DFT results

[transition-state theory on r2SCAN+rVV10 (no better than guessing on published processes)] uncovered Ru(0001) compared with a SiOCH surrogate, methylated amorphous SiO2 carrying 2.8 Si-bound CH3 and 1.4 OH per nm², initial uptake of (2,4-dimethylpentadienyl)(ethylcyclopentadienyl)ruthenium after the inhibitor acetylacetone (enol) (100 Pa; a full layer wherever it stays), 10 Pa precursor partial pressure (remark: this method missed its lab check on sticking probabilities; first steps on ideal surfaces, not a film's selectivity; one patch of a glass that a learned potential made; the limits are for a further step that takes 1 s or no time; the slab may have a lower form; this approach missed its lab check on selectivity; uptake on Ru(0001) may be too high; uptake on SiOCH may be too low): lower limit of log10 of the uptake rate on Ru(0001) over that on SiOCH (150 °C) = -0.9, upper limit of log10 of the uptake rate on Ru(0001) over that on SiOCH (150 °C) = 0.6